| crystal | space group | case | theory | remark | result |
|---|---|---|---|---|---|
| Ge | - | point defect Auᵢ, charge state +1, free-carrier scattering neglected | r2SCAN + T-matrix and Boltzmann transport | this method missed its lab check on dopants that give free carriers; rough, as it's largely extrapolated to long waves; rough, as an atom is too loosely held to be harmonic | lattice thermal conductivity (LTC) with 1 × 10^21 defects/cm^3 at T = 300 K 8.71 W m⁻¹ K⁻¹ |
| C | Fd-3m | interstitial Li, charge -1, no free-carrier scattering | r2SCAN + T-matrix and Boltzmann transport | this method missed its lab check on dopants that give free carriers | phononic thermal conductivity at 300 K with 1 × 10¹⁷ defects per cubic centimeter 2330 W m⁻¹ K⁻¹; 300 K lattice thermal conductivity at a defect density of 1E18 cm-3 2250 W m⁻¹ K⁻¹; lattice thermal conductivity (LTC) with 1 × 10^19 defects/cm^3 at T = 300 K 1730 W m⁻¹ K⁻¹; κph (T = 300 K, N_def = 1 × 10²⁰ cm⁻³) 848 W m⁻¹ K⁻¹; lattice thermal conductivity (LTC) with 1 × 10^21 defects/cm^3 at T = 300 K 351 W m⁻¹ K⁻¹ |
| wurtzite BeO | - | point defect H_O, defects of charge +1 at 1×10²⁰ cm⁻³, no scattering by free electrons or holes, mean over crystal directions | PBEsol (partly with r2SCAN force constants) + T-matrix and Boltzmann transport | the same calculation in r2SCAN missed its lab check on dopants that give free carriers | lattice thermal conductivity κL at 300 K in the mass-only approximation for defect scattering 296 W m⁻¹ K⁻¹ |
| AlAs | - | point defect Mo_Al, defect density 1e20 cm-3, +1 charge state, 2 unpaired spins, electron-phonon scattering not included | HSE06 (partly with r2SCAN force constants) + T-matrix and Boltzmann transport | the same calculation in r2SCAN missed its lab check on dopants that give free carriers; the defect's scattering is probably a little low; leaves out scattering by the defect's spin or reorientation | lattice thermal conductivity at 300 K with defect scattering from force-constant changes only 61.0 W m⁻¹ K⁻¹ |
| monoclinic HfO2 | P21/c | P on Hf's site, charge +1, P relaxed off the site, no free-carrier scattering, 1e20 defects/cm³, averaged over directions | PBEsol (partly with r2SCAN force constants) + T-matrix and Boltzmann transport | the same calculation in r2SCAN missed its lab check on dopants that give free carriers; the defect's scattering is probably a little low; the host's anharmonic force constants fit less well than usual | lattice thermal conductivity at 300 K with a boundary scattering length of 20 nm 4.12 W m⁻¹ K⁻¹; lattice thermal conductivity at 300 K with a boundary scattering length of 100 nm 5.77 W m⁻¹ K⁻¹; lattice thermal conductivity at 300 K with a boundary scattering length of 1000 nm 7.75 W m⁻¹ K⁻¹ |
| MgO | Fm-3m | P on O's site, charge -1, no free-carrier scattering, 1e20 defects/cm³ | r2SCAN + T-matrix and Boltzmann transport | this method missed its lab check on dopants that give free carriers | lattice thermal conductivity κL at 300 K in the mass-only approximation for defect scattering 51.4 W m⁻¹ K⁻¹ |
| zincblende CSi | - | point defect Y_Si, -1 charge state, 1 × 10²⁰ defects per cm³, excluding phonon scattering by free carriers | r2SCAN + T-matrix and Boltzmann transport | this method missed its lab check on dopants that give free carriers; may not be converged in the phonon mesh | lattice thermal conductivity κL at 300 K in the mass-only approximation for defect scattering 240 W m⁻¹ K⁻¹ |
| AsIn | - | point defect Mg_In, -1 charge state, 1 × 10²⁰ defects per cm³, excluding phonon scattering by free carriers | r2SCAN + T-matrix and Boltzmann transport | this method missed its lab check on dopants that give free carriers; the change in the bonds probably reaches beyond the atoms calculated; the host's gap nearly or wholly closes in this functional | lattice thermal conductivity κL at 300 K in the mass-only approximation for defect scattering 19.3 W m⁻¹ K⁻¹ |